Simulation summary

The band of the umbrella of CH3 bonded to N (6 modes per cell) at the reacting site after the step O-SiMe3* + Sn(NMe2)4 → O-Sn(NMe2)3* + SiMe3(NMe2) (earlier: SiMe3(NMe2) binds at O-H and loses NMe2 as HNMe2) on α-cristobalite SiO2(101) with 4.9 single silanols per nm² (1.6 nm² cell) was studied in rev-vdW-DF2 (remark: such values missed their lab check in r2SCAN+rVV10; the product may have lower forms), where its intensity-weighted ⟨ν̃_harm⟩ equals 1403 1/cm.
The band of the Hf-O stretch of OH bonded to Hf (one mode per cell) at the reacting site before the step O-H* + TaCl5 → O-TaCl4* + HCl on hydroxylated m-HfO₂(1̄11) surface (OH coverage: 2.3 nm⁻² terminal, 2.3 nm⁻² bridging) (1.3 nm² cell) was studied in rev-vdW-DF2 (remark: such values missed their lab check in r2SCAN+rVV10; less sure, as it couples to atoms that were held), where its harmonic frequency equals 517 1/cm.
The band of the bend of OH bonded to Si (4 modes per cell) at the reacting site after the step O-H* + SiMe3(NMe2) → O-SiMe3* + HNMe2 on OH-terminated Si(111) (one OH per surface Si atom) (1.2 nm² cell) was studied in r2SCAN+rVV10 (remark: an idealized termination; the product may have lower forms), where its intensity-weighted ⟨ν̃_harm⟩ equals 931 1/cm and its harmonic frequency ω of the deuterated analog (D for H) equals 684 1/cm.